{"formula": "high-pressure δ-V₂O₅", "case": "Se dopant on a vanadium site, 1 out of 8", "observed": "undoped V2O5 (Pmmn): band gap = 2.1 eV", "xc": "PBE0", "computed max. energy gap near E_F [eV]": 1.843, "computed HOMO-LUMO energy gap ΔE_HL [eV]": 1.843, "net spin magnetization integrated over the cell [μB]": 1, "highest spin magnetic moment among all atomic sites [μB]": 0.152}
{"formula": "WInO₄", "sg": "P2₁/c", "xc": "r2SCAN", "average distance from W to its 6 nearest neighbors [Å]": 1.967}
{"formula": "Fe₃Ir", "case": "(100) film, t_film ≈ 8 Å, surface ∥ parent {0001}_hex, Ru replacing the outermost Fe", "xc": "HSE06", "computed E_g [eV]": 0.0}
{"formula": "PrCu₂Sn₂", "sg": "P4/nmm", "xc": "PBEsol+SOC", "electronic DOS in a window of about ±0.2 eV centered on the Fermi energy [states/eV per atom]": 1.901, "highest spin magnetic moment among all atomic sites [μB]": 1.966, "largest magnitude of the atomic orbital moment μ_L [μB]": 1.956}
{"formula": "Au13Cu3", "sg": "Amm2", "xc": "HSE06", "remark": "doubtful", "electronic DOS in a window of about ±0.4 eV centered on the Fermi energy [states/eV per atom]": 0.211}
{"formula": "Ca5PdAg4", "sg": "P4/mmm", "case": "(101) surface, 14.1 Å film", "xc": "HSE06", "work function Φ [eV]": 3.2}
{"formula": "Sc₂Co₂Si (100) surface", "sg": "C2/c", "case": "12.7 Å thick film", "xc": "HSE12s", "work function Φ [eV]": 3.6}
{"formula": "KBr₃ (001) surface", "sg": "P1̄", "case": "14.0 Å thick film", "xc": "r2SCAN", "computed minimum vertical band gap [eV]": 2.171}
{"formula": "Sc2ZrIn", "case": "(100) film, about 13 Å thick ({110} on the underlying tetragonal axes), with Ti for the outermost Sc", "xc": "LDA", "computed E_g [eV]": 0.0}
{"formula": "TiCoNiCu", "case": "(110) film, approx. thickness 8 Å, Al instead of the outermost Cu", "xc": "PBEsol", "work function Φ [eV]": 4.6}
{"formula": "Hf₄CuP", "sg": "P4/mcc", "case": "Ni dopant on a Cu site, 1 out of 4", "xc": "r2SCAN", "substitutional energy [eV]": -0.5}
{"formula": "Zr2S3", "sg": "P-31c", "case": "Ti substituting for Zr (site 2 of 3), 1 in 16", "xc": "LDA", "remark": "doubtful: it includes the strain energy of another functional's geometry", "substitutional energy [eV]": 0.3}
{"formula": "Hf₂N₂Se", "sg": "Immm", "case": "Bi dopant on a Se site, 1 out of 5", "xc": "r2SCAN+D3(BJ)", "computed HOMO-LUMO energy gap ΔE_HL [eV]": 0.616}
{"formula": "In₂Sb₄Te₉", "sg": "Cm", "xc": "r2SCAN+D4", "computed minimum vertical band gap [eV]": 0.520}
{"formula": "Mg₁₅Sc", "sg": "P6̄m2", "case": "neutral Mg monovacancy (site 5 of 5), periodic cell with 48 atoms", "xc": "r2SCAN", "average outward breathing displacement of the defect's nearest neighbours [Å]": -0.026, "maximum host-atom displacement [Å]": 0.079}
{"formula": "Nb3W3Mo2", "sg": "Immm", "case": "neutral N interstitial, 32-atom cell", "xc": "r2SCAN", "maximum host-atom displacement [Å]": 0.311}
{"formula": "Mg₁₄ZrNi", "sg": "P6̄m2", "case": "neutral Mg monovacancy (next to 12 Mg), periodic cell with 32 atoms", "xc": "HSE06", "electronic DOS in a window of about ±0.4 eV centered on the Fermi energy [states/eV per atom]": 0.391}
{"formula": "Ti3Ag3S8", "sg": "R-3m", "xc": "r2SCAN", "electronic DOS in a window of about ±0.4 eV centered on the Fermi energy [states/eV per atom]": 0.314}
{"formula": "Ca2GaGeAs", "sg": "P21/m", "case": "Sb substituting for Ge, 1 in 6", "xc": "r2SCAN+rVV10", "remark": "doubtful: it includes the strain energy of another functional's geometry", "substitutional energy [eV]": -0.5}
{"formula": "HfZrIr₂Sn₂", "sg": "Pmn2₁", "xc": "r2SCAN", "electronic DOS in a window of about ±0.4 eV centered on the Fermi energy [states/eV per atom]": 0.458, "mixing energy relative to HfIrSn and ZrIrSn in the Pnma structure [meV atom⁻¹]": 0.180}
{"formula": "brownmillerite Ca₂Al₂O₅", "case": "Rh dopant on a Ca site, 1 out of 8", "xc": "HISS", "computed max. energy gap near E_F [eV]": 4.719, "computed HOMO-LUMO energy gap ΔE_HL [eV]": 4.719, "net spin magnetization integrated over the cell [μB]": 1, "highest spin magnetic moment among all atomic sites [μB]": 0.682}
{"formula": "Ta₂Mo₃ (0001) surface", "sg": "R3̄m", "case": "9.3 Å thick film", "xc": "EAM (force field)", "γ_surf [J/m²]": 2.7}
{"formula": "Hf4VGa3", "sg": "I4/mcm", "xc": "r2SCAN", "ΔE_f [eV per atom]": -0.4}
{"formula": "RbIF (101) surface", "sg": "I4/mmm", "case": "8.1 Å thick film", "xc": "HISS+SOC", "ionization energy [eV]": 5.1}